Within DFT (r2SCAN), an ordered alloy with N substituting for 1 of 16 C atoms in C [Fd-3m, no. 227] (charge-neutral C15N cell with R3m symmetry, sheared on the (111) plane in the [11-2] direction, remaining stresses relaxed to zero) (remark: the cell distorts with no load, and only one orientation of that was followed) is found to have a volumetric strain at a shear strain of 1.4% of 0.0 %, a volumetric strain at a shear strain of 3.5% of -0.1 %, a volumetric strain at a shear strain of 5.2% of -0.1 %, a volumetric strain at a shear strain of 6.1% of -0.1 %, a volumetric strain at a shear strain of 7% of -0.1 % and a volumetric strain at a shear strain of 8.8% of -0.2 %.
W [Im-3m, no. 229] (under [100] uniaxial tensile stress) was studied in DFT (r2SCAN), where its ΔV/V0 at 15% tensile strain equals 5.1 %, its ΔV/V0 at 17.5% tensile strain equals 5.4 % and its ΔV/V0 at 20% tensile strain equals 5.3 %.